| Compound | Space group | System | Method | Remark | Surface energy [J/m²] | measured |
|---|---|---|---|---|---|---|
| CaB6 | Pm-3m | (110) surface, 5.8-Å-thick slab | DFT (LDA) | doubtful: it includes the strain energy of another functional's geometry | 3.1 | - |
| L12 TiCo3 | Pm-3m | (111) surface, 8.2-Å-thick slab | DFT (PBE) | doubtful: it includes the strain energy of another functional's geometry | 2.7 | - |
| LiAg2Cd | Fm-3m | (110) surface, 6.9 Å film | PET-OMAD-S (machine-learned potential) | - | 0.8 | - |
| WMoGe2Si2 | C2/m | (110) surface, 9.0-Å-thick slab | DFT (r2SCAN) | doubtful: it includes the strain energy of another functional's geometry | 1.9 | - |
| L12 TiZn3 | - | (111) surface, 11.1-Å-thick slab | MS2 | doubtful: it includes the strain energy of another functional's geometry | 1.7 | - |
| GaAlPSb | R3m | (11-20) surface, 6.3-Å-thick slab | PET-OMAD-S (machine-learned potential) | - | 0.6 | - |
| Pt2Mo-type VNi2 | Immm | (010) surface, 5.3-Å-thick slab | DFT (PBEsol) | - | 3.3 | - |
| BiP | R3m | (11-20) surface, 12.2-Å-thick slab | PET-OMAD-S (machine-learned potential) | - | 0.5 | - |
| Pb2SSe | R-3m | (11-20) surface, 6.5-Å-thick slab | PET-OMAD-S (machine-learned potential) | - | 0.6 | - |
| LuNi2B2C | I4/mmm | (100) surface, 6.8-Å-thick slab | DFT (r2SCAN) | doubtful: it includes the strain energy of another functional's geometry | 2.5 | - |
| Ti | P6/mmm | (0001) surface, 13.2-Å-thick slab | MACE-MPA-0 (machine-learned potential) | - | 2.4 | Ti (phase not stated): mean surface energy 1.7 J/m² (high temperature, printed temperature unit doubtful) |
| GaAl2As3 | Immm | (001) surface, 16.8-Å-thick slab | SevenNet-0 (machine-learned potential) | - | 0.4 | - |
| Sn2Ge2SeTe3 | Cm | (010) surface, 4.3-Å-thick slab | DFT (PBE) | - | 0.2 | - |
| chalcopyrite MgSiN2 | I-42d | (110) surface, 6.5 Å film | PET-MAD-S 1.6 (machine-learned potential) | - | 2.2 | - |
| CuGaOS | P3m1 | (11-20) surface, 5.2-Å-thick slab | DFT (PBEsol) | - | 0.2 | - |
| Fe3Co2Pt | P4/mmm | (110) surface, 3.9-Å-thick slab | DFT (PBE) | - | 2.1 | - |
| Cs2TiCl3Br3 | R3m | (11-20) surface, 3.7 Å film | r2SCAN+rVV10 | - | 0.2 | - |
| InGa5P3As3 | P31m | (10-10) surface, 18.1 Å film | DFT (r2SCAN) | doubtful: it includes the strain energy of another functional's geometry | 0.6 | - |
| CrTaO4 | I41md | (110) surface, 9.3 Å film | DFT (r2SCAN) | - | 1.4 | - |
| antifluorite Li2O | - | (111) surface, 13.2-Å-thick slab | PBE+D3(BJ) | - | 1.0 | - |
| In2Al3P2As3 | R3m | (11-20) surface, 6.1-Å-thick slab | PET-OMat-S (machine-learned potential) | - | 0.6 | - |
| TaNbN2 | Imm2 | (100) surface, 4.4-Å-thick slab | DFT (r2SCAN) | doubtful: it includes the strain energy of another functional's geometry | 3.4 | - |
| δ′-NbN | P63/mmc | (10-10) surface, 5.0 Å film | WC | doubtful: it includes the strain energy of another functional's geometry | 2.4 | - |
| B1 LiCl | - | (110) surface, 3.6-Å-thick slab | DFT (PBE) | - | 0.2 | - |
| HfO2 | P42/nmc | (100) surface, 8.9-Å-thick slab | DFT (PBE) | - | 1.6 | - |
| Ti5Te4 | I4/m | (001) surface, 5.6-Å-thick slab | optB88-vdW | doubtful: it includes the strain energy of another functional's geometry | 1.1 | - |
| NiCu | P-6m2 | (11-20) surface, 8.6 Å film | optB88-vdW | doubtful: it includes the strain energy of another functional's geometry | 2.5 | - |
| Ta5NbC6 | C2/m | (010) surface, 4.8-Å-thick slab | DFT (PBE) | - | 3.4 | - |
| CdSb-type ZnAs | - | (001) surface, 11.5-Å-thick slab | PBE+D3 | doubtful: it includes the strain energy of another functional's geometry | 0.7 | - |
| YB4 | P4/mbm | (100) surface, 7.0 Å film | DFT (LDA) | - | 2.8 | - |
| NbW | Cmmm | (010) surface, 9.0-Å-thick slab | DFT (r2SCAN) | doubtful: it includes the strain energy of another functional's geometry | 2.7 | - |
| HfTiS4 | Pc | (010) surface, 6.2-Å-thick slab | DFT (r2SCAN) | - | 0.2 | - |